Simulation summary

GaAs, B migration by the interstitial mechanism, zinc-blende, charge -1 by CCSD(T) embedded in RPA+ (remark: The region's orbitals weren't clearly set apart from the rest in both structures, so the two regions may not be alike) => barrier to long-range migration in 3D 0.88 eV
SiC (F-43m), K migration by the interstitial mechanism, 3C, charge +1, unpaired electrons: 2 by r2SCAN (remark: If the spin changes on the way, to 0 unpaired electrons, the barrier in r2SCAN could be as low as 1.42 eV; If the spin changes on the way, to 0 unpaired electrons, the barrier in HSE06 could be as low as 1.24 eV) => E_mig for 3D diffusion 1.58 eV
ZnTe (F-43m), As migration by the vacancy mechanism, zinc-blende, on Te's site, paired with a vacancy of Te, charge -1 by r2SCAN => E_mig for 3D diffusion 2.37 eV, highest transition-state energy among solute hops 2.34 eV
BeO (beryllium monoxide) (P63mc, #186), diffusion of interstitial copper, wurtzite, neutral, unpaired electrons: 1 by r2SCAN => E_mig within the (0 0 1) plane 0.68 eV, upper limit of the migration energy for three-dimensional diffusion 1.24 eV
Ca2Ge7O16 (P-4b2, #117), calcium vacancy (V_Ca) diffusion, ion charge: 2, path: the easiest by HSE06 on a learned potential's paths => diffusion barrier 1.33 eV
Ge (germanium) (Fd-3m, #227), diffusion of interstitial zinc, diamond-cubic, +2 charge state by r2SCAN => E_mig for 3D diffusion 0.18 eV
InP (indium monophosphide), diffusion of interstitial sodium, zinc-blende, +1 charge state by r2SCAN => barrier to long-range migration in 3D 0.90 eV
MoAl5 (P6322), Al migration by the vacancy mechanism, path: the easiest by r²SCAN on a learned potential's paths => diffusion barrier 0.63 eV
Sc2O3 (Ia-3), Zr migration by the interstitial mechanism, bixbyite, charge +4 by r2SCAN => E_mig for 3D diffusion 2.73 eV
SiO2, F migration by the interstitial mechanism, α-quartz, charge -1 by CCSD(T) embedded in RPA+ (remark: this method missed its lab check) => E_m along [0 0 1] 0.28 eV
ordered In0.5Ga0.5As (P-4m2, #115), diffusion of interstitial chlorine, ordered zinc-blende, +1 charge state by HSE06 => E_mig within the (0 0 1) plane 1.21 eV
HfO2, Al migration by the vacancy mechanism, polar orthorhombic, on Hf's site, paired with a vacancy of Hf, charge -5 by r2SCAN (remark: The guest and the vacancy have formal charges of one sign, so they may repel, and be kept together only by the definition; this method missed its lab check) => E_m along [0 0 1] 2.27 eV